thermal ALD of Ru on Ru(0001) from Ru(CO)5, then O3, doses: 10 Pa for 2 s then 100 Pa for 10 s, with 5 s purges by a mean-field microkinetic model on r²SCAN+rVV10//rev-vdW-DF2 (worse than guessing on published processes) (remark: this model missed its lab check; the model has no sink for the precursor's carbon, so any that stays limits growth) -> onset temperature of the ALD window in a scan from 50 to 400 °C 100 °C